Simulation summary

[r2SCAN] α-quartz GeO2 (space group P3121), vacancy of Ge next to interstitial H, charge 0, C1 symmetry, atom: the defect's H, with 1 O as neighbours: H...O separation to the closest acceptor toward which the O-H bond is directed = 2.01 Å, donor–acceptor distance d(O···O) for the closest acceptor faced by O–H = 2.68 Å, O-H···O angle to the nearest acceptor that the O-H bond points toward = 124 °